Simulation summary

We ran DD-r²SCANH on CdI3 (C2, No. 5) and found that its E_onset (α = 10 μm⁻¹) is 3.756 eV, its reflectance R at λ = 589 nm is 13.37 %, its real refractive index (589 nm) is 2.153, its optical constant k at λ = 589 nm is 0.000, its real refractive index (193 nm) is 1.807 and its optical constant k at λ = 193 nm is 0.844. When Ti2AlN MAX phase (+1.5% biaxial strain in the (11-20) plane) is calculated with LDA, the DOS near EF (about ±0.2 eV) is 0.484 states/eV per atom. When Ga2GeN (P63/mmc) (at 12 GPa) is calculated with PBEsol, the DOS near EF (about ±0.2 eV) is 0.310 states/eV per atom. We ran PBEsol on VNiSi (Pnma, No. 62) (-2% biaxial strain in the (010) plane) and found that its calculated band gap Eg is 0.00 eV.